Within r2SCAN, B_Al substitutional defect at a 30° Shockley partial with As core in cubic aluminum arsenide (AlAs) (space group #216) (Burgers vector 1/6⟨112⟩, line along ⟨110⟩, glide plane (111), core structure: glide set, with its core atoms paired along the line, one defect per 16.1 Å of line) is found to have a distance from B to its nearest atom (in the bulk, charge 0) of 2.17 Å, a Löwdin charge of B (in the bulk, charge 0) of -0.33 e and a relaxation volume (in the bulk, charge 0) of -20.9 Å³.

B_Ga substitutional defect at a 90° Shockley partial with Ga core in cubic gallium arsenide (GaAs) (space group #216) (Burgers vector 1/6⟨112⟩, line along ⟨110⟩, glide plane (111), core structure: glide set, with the double-period reconstruction, one defect per 16.0 Å of line) was studied in r2SCAN, where its distance from B to its nearest atom (at the core, charge 0) equals 2.11 Å, its Löwdin charge of B (at the core, charge 0) equals -0.40 e, its distance of its best site from the core's centre (charge 0) equals 4.4 Å and its excess Voronoi volume of its best site in the clean core (charge 0) equals -5.1 %.